DFT results

Sr2CaBN3 (space group P4/mmm) by DFT-r2SCAN -> B_0 76 GPa
Nb2ScO6 (space group P42/mnm) by DFT-r2SCAN -> calculated density 5.07 g/cm³, energy relative to competing phases 50 meV/atom, cohesive energy of the solid 6.89 eV atom⁻¹, DOS at the Fermi level 0.22 per eV per atom
Pd7Nb(2 2 -1) slab (space group C2/m) by DFT-r2SCAN -> specific surface energy 1.59 J/m²
AgSbTe (space group Pnma), temperature: 300 by DFT-HSE06 -> κ_ph at 300 K along the most thermally conductive direction, from the BTE at the HSE06 level 1.86 W/(m K), average isotopically pure lattice thermal conductivity at 300 K (BTE, HSE06) 1.38 W/(m K), 4ph share of the total scattering rate of heat-carrying phonons at 300 K (HSE06 phonon BTE) 26.0 %, thermal-conductivity-weighted median phonon mean free path at 300 K from HSE06 BTE calculations 35.0 nm, lattice thermal conductivity along the a axis at 300 K from the Boltzmann transport equation with HSE06 1.05 W/(m K), lattice thermal conductivity along the b axis at 300 K from the Boltzmann transport equation with HSE06 1.86 W/(m K)
full-Heusler AlFeCo2(1 1 1) slab by DFT-r2SCAN -> specific surface energy 2.98 J/m²
gahnite (zinc aluminate) by G0W0 with spin-orbit coupling -> calculated VBM–CBM gap 7.20 eV
AlLa2Te (space group Cmcm) by DFT-r2SCAN -> calculated density 5.53 g/cm³, energy relative to competing phases 26 meV/atom, cohesive energy of the solid 4.56 eV atom⁻¹, DOS at the Fermi level 0.54 per eV per atom
hexagonal InSc3 (space group P63/mmc) by DFT-r2SCAN -> calculated density 4.48 g/cm³, energy relative to competing phases -24 meV/atom, cohesive energy of the solid 4.00 eV atom⁻¹, DOS at the Fermi level 0.77 per eV per atom; vs experimental value: density = 4.38 g/cm³ (hexagonal)